Simulation summary

Crystal & Space group & Case & Theory & Remark & Result \\
\hline
monoclinic ZrO$_2$ & - & Ge$_{\mathrm{Zr}}$–V$_{\mathrm{O}}$ center, charge +1, spin 1/2, on the O site with 3 Zr at a mean 2.09 Å, about C1 symmetry, nucleus: O with 3 Zr at 2.10 to 2.20 Å, 2.45 Å from the atom with the most spin & r2SCAN on HSE06 geometries & this charge is never the stable one; the sign means little, as η is near 1 & ¹⁷O C$_Q$ 0.30 MHz \\
HfSiO4 & I41/amd & La on Hf's site next to interstitial H, charge +2, spin 1, about C1 symmetry, nucleus: O with 1 Si at 1.65 Å and 1 Hf at 2.09 Å, with the most spin & r2SCAN on HSE06 geometries & the defect's images may have set the spin's place & ¹⁷O C$_Q$ -7.80 MHz; net unpaired spin inside the atomic Voronoi polyhedron 0.496 electrons \\
monoclinic HfO$_2$ & P2$_1$/c & Ca$_{\mathrm{Hf}}$–Nb$_{\mathrm{Hf}}$ center, charge -2, spin 1/2, about C1 symmetry, nucleus: O with 1 Nb at 2.03 Å and 2 Hf at 2.06 to 2.11 Å, 2.03 Å from the atom with the most spin & PBEsol on HSE06 geometries & the sign means little, as η is near 1 & ¹⁷O C$_Q$ 1.41 MHz \\
α-Al$_2$O$_3$ & - & Y$_{\mathrm{Al}}$–Zn$_{\mathrm{Al}}$ center, charge +2, spin 3/2, about C1 symmetry, nucleus: O with 2 Al at 1.89 to 1.90 Å, 1 Zn at 2.05 Å and 1 Y at 2.12 Å, 2.61 Å from the atom with the most spin & PBEsol on HSE06 geometries & the ground state is unsure; the sign means little, as η is near 1 & ¹⁷O C$_Q$ 3.06 MHz \\